According to HSE, Ga substituting for Sn (5-fold site) in Ba2Pd4Sn3Bi [C222] (1 in 9) has a near-Fermi-level density of states (DOS, window half-width ≈ 0.4 eV) of 0.363 states/eV per atom. At the GGA-PBEsol level, a neutral Ir vacancy (site 2 of 2) in Y2Ir4RhB4 [Fmmm] (33-atom cell) shows a near-Fermi-level density of states (DOS, window half-width ≈ 0.4 eV) of 0.268 states/eV per atom. At the HISS level, Al<sub>7</sub>Ti [No. 12] shows a near-Fermi-level density of states (DOS, window half-width ≈ 0.4 eV) of 0.383 states/eV per atom. According to HSE, Ti3CrAl2C2 [P3m1] has a near-Fermi-level density of states (DOS, window half-width ≈ 0.4 eV) of 0.312 states/eV per atom.